First-principles data

* the reaction CCN* → C2* + N* on Ni/Si-terminated NiSi(111): rev-vdW-DF2 C–N distance in the transition state, breaking bond 2.18 Å, imaginary frequency of the transition state (magnitude, rigid slab) 271 cm^-1, Q_ads^TS (Bader, net) -3.35 e, E_ZPE(TS) − E_ZPE(IS) -0.07 eV
* surface reaction CH3NH2(a) → CH3(a) + NH2(a) over Ni-terminated Ni2Si(100) (δ phase, axes b < a < c): rev-vdW-DF2 C–N distance in the transition state, breaking bond 1.91 Å, imaginary frequency of the transition state (magnitude, rigid slab) 571 cm^-1, Q_ads^TS (Bader, net) -0.05 e, E_ZPE(TS) − E_ZPE(IS) -0.13 eV
* scission of surface-bound CH3C(N)NCH(CH)CH2 into surface-bound CH3C(N)N and CH2CHCH on the Al/Co termination of CoAl(110): rev-vdW-DF2 C–N distance in the transition state, breaking bond 2.10 Å, imaginary frequency of the transition state (magnitude, rigid slab) 260 cm^-1, Q_ads^TS (Bader, net) -2.76 e, E_ZPE(TS) − E_ZPE(IS) -0.08 eV
* scission of surface-bound CH3N(CH3)CCH into surface-bound N(CH3)2 and CHC on the Al/Ni termination of NiAl(110): rev-vdW-DF2 C–N distance in the transition state, breaking bond 2.40 Å, imaginary frequency of the transition state (magnitude, rigid slab) 91 cm^-1, Q_ads^TS (Bader, net) -1.81 e, E_ZPE(TS) − E_ZPE(IS) -0.12 eV
* the reaction CH2NH* → CH2* + NH* on Ru(10-15): rev-vdW-DF2 C–N distance in the transition state, breaking bond 2.12 Å, imaginary frequency of the transition state (magnitude, rigid slab) 489 cm^-1, Q_ads^TS (Bader, net) -0.80 e, E_ZPE(TS) − E_ZPE(IS) -0.16 eV
* scission of surface-bound CH2NH2 into surface-bound CH2 and NH2 on the N/Ti termination of TiN(100): rev-vdW-DF2 C–N distance in the transition state, breaking bond 2.58 Å, imaginary frequency of the transition state (magnitude, rigid slab) 242 cm^-1, Q_ads^TS (Bader, net) -0.91 e, E_ZPE(TS) − E_ZPE(IS) -0.20 eV
* bond scission of adsorbed CH2NH2 that gives CH2* and NH2* on the Si-terminated (111) surface of NiSi2: rev-vdW-DF2 C–N distance in the transition state, breaking bond 2.20 Å, imaginary frequency of the transition state (magnitude, rigid slab) 362 cm^-1, Q_ads^TS (Bader, net) -1.11 e, E_ZPE(TS) − E_ZPE(IS) -0.10 eV
* scission of surface-bound CH3NH2 into surface-bound CH3 and NH2 on the Hf/N termination of HfN(100): rev-vdW-DF2 (remark: the program warned about an electronic state) C–N distance in the transition state, breaking bond 2.17 Å, imaginary frequency of the transition state (magnitude, rigid slab) 466 cm^-1, Q_ads^TS (Bader, net) -0.56 e, E_ZPE(TS) − E_ZPE(IS) -0.20 eV
* dissociation of adsorbed CH2N into adsorbed CH2 and N on Cu(111): rev-vdW-DF2 C–N distance in the transition state, breaking bond 2.18 Å, imaginary frequency of the transition state (magnitude, rigid slab) 275 cm^-1, Q_ads^TS (Bader, net) -1.09 e, E_ZPE(TS) − E_ZPE(IS) -0.09 eV
* HCN* → CH* + N* on Si-terminated HfSi(210) (b < c < a): rev-vdW-DF2 C–N distance in the transition state, breaking bond 2.03 Å, imaginary frequency of the transition state (magnitude, rigid slab) 476 cm^-1, Q_ads^TS (Bader, net) -2.57 e, E_ZPE(TS) − E_ZPE(IS) -0.05 eV
* splitting of adsorbed CN into adsorbed carbon and adsorbed N on Si-terminated Mo5Si3(110): rev-vdW-DF2 C–N distance in the transition state, breaking bond 1.86 Å, imaginary frequency of the transition state (magnitude, rigid slab) 350 cm^-1, Q_ads^TS (Bader, net) -2.28 e, E_ZPE(TS) − E_ZPE(IS) -0.08 eV
* scission of surface-bound CHNCH into surface-bound HCN and CH on the Al/Ir termination of IrAl(110): rev-vdW-DF2 C–N distance in the transition state, breaking bond 2.05 Å, imaginary frequency of the transition state (magnitude, rigid slab) 295 cm^-1, Q_ads^TS (Bader, net) -1.07 e, E_ZPE(TS) − E_ZPE(IS) -0.11 eV
* decomposition of adsorbed CH3C(C)(CH3)NH2 to adsorbed CH3C(C)CH3 and adsorbed NH2 on the Ni(111) surface: rev-vdW-DF2 C–N distance in the transition state, breaking bond 2.04 Å, imaginary frequency of the transition state (magnitude, rigid slab) 456 cm^-1, Q_ads^TS (Bader, net) -0.43 e, E_ZPE(TS) − E_ZPE(IS) -0.11 eV
* scission of surface-bound CH2NH into surface-bound CH2 and NH on the Al/Rh termination of RhAl(110): rev-vdW-DF2 C–N distance in the transition state, breaking bond 2.37 Å, imaginary frequency of the transition state (magnitude, rigid slab) 176 cm^-1, Q_ads^TS (Bader, net) -1.36 e, E_ZPE(TS) − E_ZPE(IS) -0.11 eV
* the reaction CH2NH2* → CH2* + NH2* on Mo(321): rev-vdW-DF2 C–N distance in the transition state, breaking bond 2.08 Å, imaginary frequency of the transition state (magnitude, rigid slab) 438 cm^-1, Q_ads^TS (Bader, net) -0.64 e, E_ZPE(TS) − E_ZPE(IS) -0.11 eV
* the reaction CH3C(CH2)(CH3)N* → CH3C(CH2)CH3* + N* on Al-terminated Al3Ta(110): rev-vdW-DF2 C–N distance in the transition state, breaking bond 2.31 Å, imaginary frequency of the transition state (magnitude, rigid slab) 170 cm^-1, Q_ads^TS (Bader, net) -2.23 e, E_ZPE(TS) − E_ZPE(IS) -0.05 eV
* dissociation of adsorbed CH2N into CH2* and N* on Si-terminated CoSi2(111): rev-vdW-DF2 C–N distance in the transition state, breaking bond 2.29 Å, imaginary frequency of the transition state (magnitude, rigid slab) 226 cm^-1, Q_ads^TS (Bader, net) -2.00 e, E_ZPE(TS) − E_ZPE(IS) -0.08 eV